| Formula | Space group | Case | Theory | Remark | Result |
|---|---|---|---|---|---|
| Cs2KCdF6 | C2/m | neutral O interstitial, 30-atom cell | GAM | - | density of states within about 0.4 eV of the Fermi energy 0.758 states/eV per atom |
| monoclinic FePd₆Zn₅ intermetallic | C2/m, No. 12 | - | hybrid DFT (HSE06) | - | net magnetization 0.31 μB/atom |
| orthorhombic HfTe₅ (hafnium pentatelluride) | Cmcm, No. 63 | W(Hf) center, 1 of 6 replaced | r2SCAN+rVV10 | doubtful: the moment doesn't fit the electron count, so bands are partly filled on this k-mesh | net magnetic moment of the simulation cell (spin only) 1.236 Bohr magnetons; maximum local spin moment 0.826 Bohr magnetons |
| LiNbO3-type ULiO₃ | - | - | hybrid DFT (HSE06) | - | theoretical energy gap 3.41 eV |
| tetragonal Nb₅Te₄ (niobium telluride) | I4/m, No. 87 | (101) surface, 13.7 Å thick film | r2SCAN+SOC | doubtful: it includes the strain energy of another functional's geometry | γ_surf 1.00 J m⁻² |
| cubic TaNbMoMn intermetallic | F-43m, No. 216 | (110) surface, 8.8 Å thick film | DFT (r2SCAN) | - | average nearest-neighbor distance ⟨dNN⟩ 2.611 Å; separation of the film's two opposite outermost atomic planes 6.677 Å; min. internuclear distance 2.535 Å |
| cubic MgRuNiGa intermetallic | F-43m, No. 216 | - | DFT-LDA | - | density of states within about 0.4 eV of the Fermi energy 0.469 states/eV per atom |
| MgYPd | P-62m | (10-10) surface, 6.4 Å film | GAM | - | density of states within about 0.2 eV of the Fermi energy 0.892 states/eV per atom |